With PET-OMat-S (machine-learned potential), we obtain for orthorhombic Zr3AlN(110) (Cmcm, #63) (6.4 Å thick film) an E_surf of 1.78 J/m².